Simulation summary

WVNb (space group I4mm) by r2SCAN (remark: without LO-TO splitting) => highest-frequency Γ mode without LO–TO splitting 264 cm⁻¹
NiAs-type magnesium selenide by r2SCAN => lowest zone-centre optic mode frequency (negative when imaginary) 126.1 cm⁻¹, mean κ_lat (T = 300 K) 4.981 W/(m·K), lattice contribution to the thermal conductivity normal to the c axis at room temperature 4.363 W/(m·K), κ_L,c(300 K) 6.216 W/(m·K), mean phonon thermal conductivity κ_ph at room temperature, excluding phonon-isotope scattering 5.151 W/(m·K)
Al2InP2Sb (space group Cm), ε_[100] = +1.2%, uniaxial by r2SCAN (remark: without LO-TO splitting) => highest-frequency Γ mode without LO–TO splitting 427 cm⁻¹
SiGe7 (space group P-4m2) by HSE06 => volume per atom 22.5 Å3/atom
AlIn3NP3 (space group Cm) by vdW-DF-cx (remark: doubtful: it includes the strain energy of another functional's geometry) => formation energy -0.27 eV atom⁻¹
ZnCdMg2O4 (space group Pmmm) by vdW-DF-cx => lowest zone-centre optic mode frequency (negative when imaginary) 123.8 cm⁻¹
HgCdBe2Te4 (space group I-4) by MACE-MPA-0+D3(BJ) (machine-learned potential) => arithmetic mean of the Voigt and Reuss shear moduli 21.16 GPa, Hill-averaged Young's modulus 56.03 GPa, C11 73.00 GPa, C12 46.11 GPa, C13 44.31 GPa, C33 63.45 GPa
SrLaAgSeTe2 (space group Cmcm) by PBEsol => formation energy -1.37 eV atom⁻¹